r2SCAN+rVV10 gives cubic CsFeO2 a total magnetic moment per atom of 0.00 μB/atom.
HSE06 predicts that CuAuI4 [P42/m] has a total magnetic moment per atom of 0.00 μB/atom.
r2SCAN+D4 gives C2S4F2 [P-1] a total magnetic moment per atom of 0.00 μB/atom.
PBE gives PbBrF [P4/nmm] a total magnetic moment per atom of 0.00 μB/atom.
r2SCAN+rVV10 predicts that cubic Tl2NiVCl6 [Fm-3m, no. 225] has a total magnetic moment per atom of 0.50 μB/atom.
r2SCAN+rVV10 predicts that cubic Na3PS4 [P-43m, no. 215] has a total magnetic moment per atom of 0.00 μB/atom.
r2SCAN predicts that monoclinic CoFe4VO8 [C2/m, no. 12] has a total magnetic moment per atom of 0.29 μB/atom.
r2SCAN predicts that cubic Ta3Ni2SiC [Fd-3m, no. 227] has a total magnetic moment per atom of 0.00 μB/atom.
r2SCAN gives La2MgSnO6 [P21/c] a total magnetic moment per atom of 0.00 μB/atom.
r2SCAN+rVV10 predicts that triclinic Zr2TiI6 [P-1, no. 2] has a total magnetic moment per atom of 0.00 μB/atom.
r2SCAN+rVV10 gives HgFe2Se4 [I-42m] (remark: the magnetic order is undecided) a total magnetic moment per atom of 0.00 μB/atom.
PBE predicts that cubic CsCdCl3 has a total magnetic moment per atom of 0.00 μB/atom.
r2SCAN predicts that Mn3FeS4 [I-42m] has a total magnetic moment per atom of 0.12 μB/atom.
r2SCAN predicts that CaLa2MgAl2 [Amm2] has a total magnetic moment per atom of 0.07 μB/atom.
r2SCAN gives hexagonal Na2CdPb [P63/mmc, no. 194] a total magnetic moment per atom of 0.00 μB/atom.
r2SCAN predicts that tetragonal Pd2Sn3Sb [P-4m2, no. 115] has a total magnetic moment per atom of 0.00 μB/atom.